HSE06+D3 gives S3SeSnZr (Cm) an average volume per atom of 24.4 Å³/atom.

MS-PBEl gives CCaRu (P4/nmm) an average volume per atom of 19.4 Å³/atom.

GAM gives Al2As2In2NP (Pmm2) an average volume per atom of 22.1 Å³/atom.

r²SCAN gives Al2AsGa3InSb5 (P1) an average volume per atom of 28.9 Å³/atom.

vdW-DF3-opt2 predicts that AsBaPSb (C2) has an average volume per atom of 28.5 Å³/atom.

r²SCAN predicts that CuHfPd (P4/mmm) has an average volume per atom of 15.9 Å³/atom.

PBEsol gives Ag4Sn (I4/m) an average volume per atom of 17.8 Å³/atom.

LDA predicts that CsRb3Pd2H4 (Amm2) has an average volume per atom of 21.9 Å³/atom.